Computed values

reaction TiCpCl3* → TiCl3* + (Cp)* on Si-terminated C54-TiSi2(111) precovered with 17.6 Ti per nm², supercell area of 1.36 nm²; harmonic transition-state theory on rev-vdW-DF2 (remark: this method missed its lab check on clean surfaces' barriers; the program warned about an electronic state; an adsorbed state may be short-lived; it may split as it lands; DFT didn't follow the whole path; may be too fast, as any rise to the separated fragments isn't counted); 200 °C forward rate constant, log10(k/s⁻¹): 6.1; 300 °C forward rate constant, log10(k/s⁻¹): 7.3; 400 °C forward rate constant, log10(k/s⁻¹): 8.2
the reaction HCHO* → CH2* + O* on Rh(111) precovered with 1.9 acac per nm², 1.57 nm² cell, acac: acetylacetonate; harmonic transition-state theory on RPBE//rev-vdW-DF2; 200 °C forward rate constant, log10(k/s⁻¹): 1.4; 300 °C forward rate constant, log10(k/s⁻¹): 3.5; 400 °C forward rate constant, log10(k/s⁻¹): 4.9; log10 kb (s⁻¹ per site, unit coverages) at 300 °C: 3.6
decomposition of surface-bound CH2CH2I to surface-bound CH2CHI and hydrogen adatom on Pt(111); harmonic transition-state theory on optB88-vdW//rev-vdW-DF2 (remark: the same calculation in rev-vdW-DF2 missed its lab check on barriers); 200 °C forward rate constant, log10(k/s⁻¹): 2.7; 300 °C forward rate constant, log10(k/s⁻¹): 4.5; 400 °C forward rate constant, log10(k/s⁻¹): 5.8; log10 kb (s⁻¹ per site, unit coverages) at 300 °C: 2.3
reaction Ti(CH3CH(CH2)CH3)CpCl2* + H* → TiCpCl2* + CH3CH(CH3)CH3* on Al-terminated Al3Ti(110); harmonic transition-state theory on RPBE//rev-vdW-DF2 (remark: an adsorbate's ring lies on the surface, and has nearly left its metal); log10 of the forward rate constant in s⁻¹ at 200 °C, per site at unit coverages: 8.2; log10 of the forward rate constant in s⁻¹ at 300 °C, per site at unit coverages: 9.1; log10 of the forward rate constant in s⁻¹ at 400 °C, per site at unit coverages: 9.7
SiH3SiHSiH3* → SiH3SiH* + SiH3* step on the ScSi(010) slab with Sc and Si in its terminating layer (bulk axis order c < a < b); harmonic transition-state theory on r2SCAN+rVV10//rev-vdW-DF2 (remark: the same calculation in rev-vdW-DF2 missed its lab check on barriers); 200 °C forward rate constant, log10(k/s⁻¹): 9.5; 300 °C forward rate constant, log10(k/s⁻¹): 10.0; 400 °C forward rate constant, log10(k/s⁻¹): 10.3; log10 kb (s⁻¹ per site, unit coverages) at 300 °C: 4.4
AlCl* → Al* + Cl* on Al/Rh-terminated RhAl(110) with 8.9 O/nm² preadsorbed, supercell area of 1.01 nm²; harmonic transition-state theory on r2SCAN+rVV10//rev-vdW-DF2 (remark: the same calculation in rev-vdW-DF2 missed its lab check on clean surfaces' barriers; the surface itself rearranges; the layer rearranges into a higher form than its reference, and a lower one may exist; the saddle has no imaginary mode on a rigid slab; may include a further rebuilding of the surface); 200 °C forward rate constant, log10(k/s⁻¹): -2.6; 300 °C forward rate constant, log10(k/s⁻¹): 0.1; 400 °C forward rate constant, log10(k/s⁻¹): 1.9
transfer of one H atom from adsorbed cyclo[C(CH2CH3)CH2CH2CH2CH] to the surface, giving cyclo[C(CH2CH3)CH2CH2CHCH]*, on the aluminum-terminated (10-11) facet of Ni2Al3; harmonic transition-state theory on rev-vdW-DF2 (remark: this method missed its lab check on barriers); 200 °C forward rate constant, log10(k/s⁻¹): 4.0; 300 °C forward rate constant, log10(k/s⁻¹): 5.6; 400 °C forward rate constant, log10(k/s⁻¹): 6.7; log10 kb (s⁻¹ per site, unit coverages) at 300 °C: 3.9; log10 of the reactive sticking coefficient at 300 °C: 0.0
the reaction WO(C2H5)F3* + H* → WOF3* + C2H6* on W(110); harmonic transition-state theory on RPBE//rev-vdW-DF2; log10 of the forward rate constant in s⁻¹ at 200 °C, per site at unit coverages: 2.1; log10 of the forward rate constant in s⁻¹ at 300 °C, per site at unit coverages: 4.1; log10 of the forward rate constant in s⁻¹ at 400 °C, per site at unit coverages: 5.5; log10 kb (s⁻¹ per site, unit coverages) at 300 °C: -4.1
the reaction Mo(NH2)(PF3)* → Mo(NH)(PF3)* + H* on Mo/N-terminated β-Mo2N(001); harmonic transition-state theory on optB88-vdW//rev-vdW-DF2 (remark: the same calculation in rev-vdW-DF2 missed its lab check on barriers); 200 °C forward rate constant, log10(k/s⁻¹): 0.6; 300 °C forward rate constant, log10(k/s⁻¹): 2.6; 400 °C forward rate constant, log10(k/s⁻¹): 4.1
the reaction NH3* → NH2* + H* on Si-terminated TaSi2(10-12) precovered with 7.9 N per nm², 1.53 nm² cell; harmonic transition-state theory on r2SCAN+rVV10//rev-vdW-DF2 (remark: the same calculation in rev-vdW-DF2 missed its lab check on clean surfaces' barriers; the surface itself rearranges; the barrier may be too high, as the path starts above the reactants' lowest state; the layer rearranges into a higher form than its reference, and a lower one may exist; the search may have missed a lower arrangement of the layer; may include a further rebuilding of the surface); 200 °C forward rate constant, log10(k/s⁻¹): -0.6; 300 °C forward rate constant, log10(k/s⁻¹): 1.8; 400 °C forward rate constant, log10(k/s⁻¹): 3.5; log10 kb (s⁻¹ per site, unit coverages) at 300 °C: -8.5
surface reaction Al(CH3CH(CH2)CH3)(C5H5)(ad) → Al(CH3CH(CH2)CH3)(ad) + C5H5(ad) on Al-terminated NiAl (100); harmonic transition-state theory on optB88-vdW//rev-vdW-DF2 (remark: the same calculation in rev-vdW-DF2 missed its lab check on barriers; an adsorbate's ring lies on the surface, and has nearly left its metal; no saddle, as the path falls straight to the products); 200 °C forward rate constant, log10(k/s⁻¹): 9.4; 300 °C forward rate constant, log10(k/s⁻¹): 10.2; 400 °C forward rate constant, log10(k/s⁻¹): 10.7
reaction Mo(N(CH3)2)4* + H* → Mo(N(CH3)2)3* + HN(CH3)2* on Si-terminated Mo5Si3(110); harmonic transition-state theory on optB88-vdW//rev-vdW-DF2 (remark: the same calculation in rev-vdW-DF2 missed its lab check on barriers; a lower path, on which other bonds change too, may exist; a much lower path may exist); log10 of the forward rate constant in s⁻¹ at 200 °C, per site at unit coverages: -12.4; log10 of the forward rate constant in s⁻¹ at 300 °C, per site at unit coverages: -8.4; log10 of the forward rate constant in s⁻¹ at 400 °C, per site at unit coverages: -5.6; log10 kb (s⁻¹ per site, unit coverages) at 300 °C: -12.8
reaction Si2H6* → 2 SiH3* on Co/Si-terminated CoSi(100) precovered with 1.3 iPr-amd per nm², 1.56 nm² cell, iPr-amd: N,N'-diisopropylacetamidinate; harmonic transition-state theory on rev-vdW-DF2 (remark: this method missed its lab check on clean surfaces' barriers; it may split as it lands; the barrier may be too high, as the path starts above the reactants' lowest state); 200 °C forward rate constant, log10(k/s⁻¹): 0.3; 300 °C forward rate constant, log10(k/s⁻¹): 2.5; 400 °C forward rate constant, log10(k/s⁻¹): 4.1
dissociation step SiI2OH(a) → SiI2(a) + OH(a) on the Si-terminated (10-11) slab of hexagonal MoSi2; harmonic transition-state theory on RPBE//rev-vdW-DF2; 200 °C forward rate constant, log10(k/s⁻¹): 11.8; 300 °C forward rate constant, log10(k/s⁻¹): 12.0; 400 °C forward rate constant, log10(k/s⁻¹): 12.2
the reaction N(CH3)2* → CH3NCH2* + H* on Si-terminated Mo3Si(110) precovered with 8.9 C per nm², 1.35 nm² cell; harmonic transition-state theory on RPBE//rev-vdW-DF2 (remark: the surface itself rearranges; the barrier may be too high, as the path starts above the reactants' lowest state; the layer rearranges into a higher form than its reference, and a lower one may exist; may include a further rebuilding of the surface); 200 °C forward rate constant, log10(k/s⁻¹): -3.2; 300 °C forward rate constant, log10(k/s⁻¹): -0.5; 400 °C forward rate constant, log10(k/s⁻¹): 1.4; log10 kb (s⁻¹ per site, unit coverages) at 300 °C: 5.4
NH3_ads + F_ads → NH2_ads + HF_ads on the Al-terminated D023-ZrAl3(110) surface; harmonic transition-state theory on rev-vdW-DF2 (remark: this method missed its lab check on barriers; a lower minimum lies just before the saddle); log10 of the forward rate constant in s⁻¹ at 200 °C, per site at unit coverages: -4.0; log10 of the forward rate constant in s⁻¹ at 300 °C, per site at unit coverages: -1.2; log10 of the forward rate constant in s⁻¹ at 400 °C, per site at unit coverages: 0.8
reaction MoCp2Cl2* → MoCp2Cl* + Cl* on Mo(110) precovered with 11.4 Si per nm², supercell area of 1.75 nm²; harmonic transition-state theory on RPBE//rev-vdW-DF2 (remark: the surface itself rearranges; may be too fast, as any rise to the separated fragments isn't counted; the reactant is unbound in this method, so this means little); 200 °C forward rate constant, log10(k/s⁻¹): 13.0; 300 °C forward rate constant, log10(k/s⁻¹): 13.0; 400 °C forward rate constant, log10(k/s⁻¹): 13.0
reaction Ru(Me-amd)2(CO)2* → Ru(Me-amd)(CO)2* + Me-amd* on Ru(0001) precovered with 12.6 Si per nm², 1.59 nm² cell, Me-amd: N,N'-dimethylacetamidinate; harmonic transition-state theory on r2SCAN+rVV10//rev-vdW-DF2 (remark: the same calculation in rev-vdW-DF2 missed its lab check on clean surfaces' barriers; the surface itself rearranges; an adsorbed state may be short-lived; the layer has a lower arrangement that the search missed; the search may have missed a lower arrangement of the layer; the path may rise further; only an estimate, as no saddle converged; may be too fast, as any rise to the separated fragments isn't counted); 200 °C forward rate constant, log10(k/s⁻¹): 12.4; 300 °C forward rate constant, log10(k/s⁻¹): 12.4; 400 °C forward rate constant, log10(k/s⁻¹): 12.5
CH3CH2I* → C2H5* + I* on Ir(111) precovered with 2.9 PF3/nm², supercell area of 1.03 nm²; harmonic transition-state theory on optB88-vdW//rev-vdW-DF2 (remark: the same calculation in rev-vdW-DF2 missed its lab check on clean surfaces' barriers); 200 °C forward rate constant, log10(k/s⁻¹): 5.4; 300 °C forward rate constant, log10(k/s⁻¹): 6.7; 400 °C forward rate constant, log10(k/s⁻¹): 7.6; log10 kb (s⁻¹ per site, unit coverages) at 300 °C: -2.9
the reaction RuCl(CO)2* → RuCl(CO)* + CO* on Al/Ru-terminated RuAl(110); harmonic transition-state theory on rev-vdW-DF2 (remark: this method missed its lab check on barriers); 200 °C forward rate constant, log10(k/s⁻¹): 11.1; 300 °C forward rate constant, log10(k/s⁻¹): 11.4; 400 °C forward rate constant, log10(k/s⁻¹): 11.6; log10 kb (s⁻¹ per site, unit coverages) at 300 °C: 9.9
CH3CHCC* → CH3CCC* + H* on Co/Si-terminated CoSi2(110); harmonic transition-state theory on RPBE//rev-vdW-DF2; 200 °C forward rate constant, log10(k/s⁻¹): 6.6; 300 °C forward rate constant, log10(k/s⁻¹): 7.8; 400 °C forward rate constant, log10(k/s⁻¹): 8.6; log10 kb (s⁻¹ per site, unit coverages) at 300 °C: 6.9
decomposition of surface-bound CH2CHCH2O to surface-bound CH2CHCHO and hydrogen adatom on Ni(111); harmonic transition-state theory on rev-vdW-DF2 (remark: this method missed its lab check on barriers); 200 °C forward rate constant, log10(k/s⁻¹): 9.4; 300 °C forward rate constant, log10(k/s⁻¹): 10.1; 400 °C forward rate constant, log10(k/s⁻¹): 10.6; log10 kb (s⁻¹ per site, unit coverages) at 300 °C: 5.2
reaction Ni(CH2CHCH2)(Cp)* → Ni(cyclo[CCHCHCHCH])(CH2CHCH2)* + H* on Ni-terminated δ-Ni2Si(100) (axes b < a < c) precovered with 7.6 H per nm², supercell area of 1.05 nm²; harmonic transition-state theory on rev-vdW-DF2 (remark: this method missed its lab check on clean surfaces' barriers; the layer rearranges into a higher form than its reference, and a lower one may exist; an adsorbate's ring lies on the surface, and has nearly left its metal; DFT didn't follow the whole path; may be too fast, as any rise to the separated fragments isn't counted); 200 °C forward rate constant, log10(k/s⁻¹): 0.9; 300 °C forward rate constant, log10(k/s⁻¹): 3.1; 400 °C forward rate constant, log10(k/s⁻¹): 4.7
cleavage of SiH3CH3* into SiH2CH3* + H* on a NiSi2(111) slab terminated by Si and pre-covered by 7.8 CO per nm², supercell area of 1.15 nm²; harmonic transition-state theory on r2SCAN+rVV10//rev-vdW-DF2 (remark: the same calculation in rev-vdW-DF2 missed its lab check on clean surfaces' barriers; an adsorbed state may be short-lived; the layer has a lower arrangement that the search missed; the surface itself rearranges; the layer is metastable); 200 °C forward rate constant, log10(k/s⁻¹): 6.5; 300 °C forward rate constant, log10(k/s⁻¹): 7.3; 400 °C forward rate constant, log10(k/s⁻¹): 7.9
TiF4* → TiF3* + F* on Si/Ti-terminated Ti5Si3(0001); harmonic transition-state theory on r2SCAN+rVV10//rev-vdW-DF2 (remark: the same calculation in rev-vdW-DF2 missed its lab check on barriers; run without spin, with rev-vdW-DF2's change with spin added; the program warned about an electronic state; the saddle has no imaginary mode on a rigid slab); 200 °C forward rate constant, log10(k/s⁻¹): 12.2; 300 °C forward rate constant, log10(k/s⁻¹): 12.2; 400 °C forward rate constant, log10(k/s⁻¹): 12.3; log10 kb (s⁻¹ per site, unit coverages) at 300 °C: 0.9
the reaction Ni(EtCp)* → Ni* + (EtCp)* on Ni/Si-terminated NiSi(010) (axes b < a < c); harmonic transition-state theory on optB88-vdW//rev-vdW-DF2 (remark: the same calculation in rev-vdW-DF2 missed its lab check on barriers); 200 °C forward rate constant, log10(k/s⁻¹): 5.9; 300 °C forward rate constant, log10(k/s⁻¹): 7.1; 400 °C forward rate constant, log10(k/s⁻¹): 8.0; log10 kb (s⁻¹ per site, unit coverages) at 300 °C: 5.3
decomposition of adsorbed TaCl5 to adsorbed TaCl4 and adsorbed Cl on aluminum-terminated Al3Ta(110) with 17.2 preadsorbed aluminum atoms per square nanometer, supercell area of 1.4 nm²; harmonic transition-state theory on optB88-vdW//rev-vdW-DF2 (remark: the same calculation in rev-vdW-DF2 missed its lab check on clean surfaces' barriers; an adsorbed state may be short-lived; no saddle was found on the path; may be too fast, as any rise to the separated fragments isn't counted); 200 °C forward rate constant, log10(k/s⁻¹): 11.8; 300 °C forward rate constant, log10(k/s⁻¹): 12.1; 400 °C forward rate constant, log10(k/s⁻¹): 12.3
nitrogen loss from adsorbed HfNI3 (HfNI3* → HfI3* + N*) on the Hf/N-terminated HfN(100) slab; harmonic transition-state theory on rev-vdW-DF2 (remark: this method missed its lab check on barriers; further bonds break past the saddle); 200 °C forward rate constant, log10(k/s⁻¹): -22.8; 300 °C forward rate constant, log10(k/s⁻¹): -16.6; 400 °C forward rate constant, log10(k/s⁻¹): -12.2; log10 kb (s⁻¹ per site, unit coverages) at 300 °C: 8.2
decomposition of adsorbed SiH3Cl to adsorbed SiH2Cl and adsorbed H on silicon-terminated NbSi2(10-12) with 13.7 preadsorbed silicon atoms per square nanometer, supercell area of 1.53 nm²; harmonic transition-state theory on optB88-vdW//rev-vdW-DF2 (remark: the same calculation in rev-vdW-DF2 missed its lab check on clean surfaces' barriers; the layer has a lower arrangement that the search missed); 200 °C forward rate constant, log10(k/s⁻¹): 4.9; 300 °C forward rate constant, log10(k/s⁻¹): 6.0; 400 °C forward rate constant, log10(k/s⁻¹): 6.8; log10 of the reactive sticking coefficient at 300 °C: -5.0
reaction Al(CH3)2Cl* → Al(CH3)2* + Cl* on Al-terminated γ-TiAl(110) precovered with 3.7 CH3CH(CH3)O per nm², supercell area of 1.37 nm²; harmonic transition-state theory on RPBE//rev-vdW-DF2 (remark: an adsorbed state may be short-lived; the layer rearranges into a higher form than its reference, and a lower one may exist; the search may have missed a lower arrangement of the layer; no saddle, as the path falls straight to the products; may be too fast, as any rise to the separated fragments isn't counted; the reactant is unbound in this method, so this means little); 200 °C forward rate constant, log10(k/s⁻¹): -2.6; 300 °C forward rate constant, log10(k/s⁻¹): -0.5; 400 °C forward rate constant, log10(k/s⁻¹): 0.9
the reaction SiH4* + F* → SiH3* + HF* on Si-terminated HfSi(210) (axes b < c < a); harmonic transition-state theory on r2SCAN+rVV10//rev-vdW-DF2 (remark: the same calculation in rev-vdW-DF2 missed its lab check on barriers); log10 of the forward rate constant in s⁻¹ at 200 °C, per site at unit coverages: -4.6; log10 of the forward rate constant in s⁻¹ at 300 °C, per site at unit coverages: -1.5; log10 of the forward rate constant in s⁻¹ at 400 °C, per site at unit coverages: 0.8; log10 kb (s⁻¹ per site, unit coverages) at 300 °C: 9.9
surface step Al(CH3)2Cl(ads) → Al(CH3)Cl(ads) + CH3(ads) on Al/Sc-terminated Al3Sc(111) with a preadsorbed acac coverage of 2.5 nm⁻², 2.03 nm² cell, acac: acetylacetonate; harmonic transition-state theory on r2SCAN+rVV10//rev-vdW-DF2 (remark: the same calculation in rev-vdW-DF2 missed its lab check on clean surfaces' barriers; the barrier may be too high, as the path starts above the reactants' lowest state; may be too fast, as any rise to the separated fragments isn't counted); 200 °C forward rate constant, log10(k/s⁻¹): -0.1; 300 °C forward rate constant, log10(k/s⁻¹): 2.1; 400 °C forward rate constant, log10(k/s⁻¹): 3.7; log10 of the probability of reaction per impinging gas molecule at 300 °C, provided the layer does not block it: -5.4